At the PET-OMat-S+D3(BJ) (machine-learned potential) level, a two-dimensional (2D) nanosheet of trigonal MoSSe in P3m1, No. 156 (1-layer slab) shows an energy of cleavage of 0.5 J m⁻².
According to DFT-PBE, the (110) tetragonal ordered Hf1.5Ti0.5CN surface in P4mm, No. 99 (film thickness 9.1 Å) has a specific surface energy of 1.4 J m⁻².
According to PET-MAD-S 1.6 (machine-learned potential), the (0001) hexagonal hafnium(IV) carbide surface in P6_3/mmc, No. 194 (film thickness 7.0 Å) has a specific surface energy of 1.8 J m⁻². Experiment gives HfC (phase not stated) a mean surface energy of 1.825 J/m² (1773 K, multiphase equilibrium).
According to rev-vdW-DF2, a two-dimensional (2D) nanosheet of monoclinic ordered Hf0.5Zr0.5SnS4 in Pm, No. 6 (2 layers thick) has an electron affinity (EA) of 5.6 eV.
At the WC level, an In substitutional on Zn (site 2 of 2) in 4H-zinc monosulfide in P6_3mc, No. 186 (dopant: In, 25%) (remark: doubtful: the moment doesn't fit the electron count, so bands are partly filled on this k-mesh) shows a total magnetic moment per cell of 0.632 μB and a maximum local spin moment of 0.142 μB.
At the MACE-MPA-0 (machine-learned potential) level, the (100) tetragonal MgBaGe surface in P4/nmm, No. 129 (film thickness 6.9 Å) shows a specific surface energy of 0.7 J m⁻².
According to DFT-PBEsol, the (001) cubic stannic sulfide surface in Fd-3m, No. 227 (film thickness 5.2 Å) has an average nearest-neighbor distance of 2.472 Å, a slab thickness between the outermost nuclei of 2.935 Å and a shortest interatomic distance d_min of 2.456 Å.
According to DFT-r2SCAN, a two-dimensional (2D) nanosheet of rhombohedral GeBiSbTe4 in R3m, No. 160 (1-layer slab) (remark: doubtful) has a valence band maximum below the vacuum level of 5.2 eV.
According to HSEsol, the (11-20) rhombohedral ordered Cd0.5Hg0.5Se0.5Te0.5 surface in R3m, No. 160 (film thickness 8.9 Å) has a valence band maximum below the vacuum level of 5.8 eV.
At the DFT-PBEsol level, the (001) surface of MoCrSi2 in P21 (4.7 Å film) shows a specific surface energy of 2.4 J m⁻².
At the DFT-r2SCAN level, a Cd substitutional on Tl in rhombohedral InTl in R-3m, No. 166 (dopant: Cd, 25%) shows a N(E) within ~0.4 eV of EF of 0.433 states/eV per atom.
At the DFT-r2SCAN level, cubic PaSO in F-43m, No. 216 shows a formation enthalpy of -2.4 eV per atom.
According to HSE06@PBE, a sheet of HfZrS2Se2 in Cm (2 layers) has a computed VBM–CBM gap of 1.4 eV.
At the DFT-PBE level, the (100) tetragonal CuNiCo surface in I4mm, No. 107 (film thickness 3.7 Å) shows a net magnetic moment μ of 0.8 Bohr magnetons per atom.
According to MACE-MPA-0 (machine-learned potential), a neutral vacant Rb site in rock-salt rubidium iodide in Fm-3m, No. 225 (32-atom supercell, I-rich conditions) has a defect formation enthalpy ΔHf of -0.9 eV.
At the DFT-PBEsol level, a two-dimensional (2D) nanosheet of ordered In0.25Ga0.75Se shows an average in-plane Young's modulus of the sheet of 64.04 N/m and an enthalpy of mixing from the two-dimensional end members InSe and GaSe of the same structure type of 14.89 meV/atom.
At the DFT (LDA) level, MgSiO3 in C2/m (remark: doubtful: it includes the strain energy of another functional's geometry) shows a formation enthalpy of -3.2 eV per atom. Measurements on MgSiO3 (enstatite, Pbca) find a formation enthalpy of -1547.8 kJ/mol, or -3.2084 eV/atom (298 K).
According to HSE06@PBE, monoclinic ordered InTe0.125Se0.125S0.75 in Cm, No. 8 has a computed largest gap near EF of 1.797 eV and a computed HOMO-LUMO energy gap ΔEHL of 1.797 eV.
According to PET-OMat-S (machine-learned potential), the (11-20) rhombohedral ordered Mg0.2Zn0.8S surface in R3m, No. 160 (film thickness 3.9 Å) has a specific surface energy of 0.3 J m⁻².
According to DFT-PBE, the (010) β-silver aluminium oxide surface (film thickness 3.4 Å) has a computed direct band gap of 1.614 eV.
At the DFT-PBE level, a neutral vacant Te site in a sheet of B2S2Te (35-atom cell, μi = μi(pure element)) shows a defect formation enthalpy ΔHf of 0.2 eV.
According to PET-MAD-S 1.6 (machine-learned potential), cubic Y4P2S3 in P-43m, No. 215 has a bulk elastic modulus of 54 GPa.
At the DFT-PBEsol level, the (010) α-divanadium pentoxide surface in Pmmn, No. 59 (film thickness 17.5 Å) shows a valence band maximum below the vacuum level of 6.7 eV.
At the RPBE level, a (001) film of TiSi2 (about 11 Å thick) shows a workfunction of 3.6 eV.